When the reaction O-H* + Ru(cymene)(chd) → O-Ru(chd)(cymene·H)* (Ru(cymene)(chd) = (1,3-cyclohexadiene)(p-cymene)ruthenium) at a full inhibitor layer of bis(dimethylamino)dimethylsilane (bound by SiMe2(NMe2)2 + H* → SiC4H12N* + C2H7N; 0.7 per nm²) on methylated amorphous SiO2 (a model of SiOCH), with 2.8 Si-CH3 and 1.4 OH per nm² (1.45 nm² cell, gas at 10 Pa) is calculated with transition-state theory on HSE06-D3(BJ)//r²SCAN+rVV10 (remark: not checked against measurements; an unconfirmed saddle; one patch of a glass that a learned potential made; the slab may have a lower form; with estimated vibrations), the base-10 logarithm of the unimolecular rate constant from the adsorbed state in s⁻¹ at 250 °C is -7.2.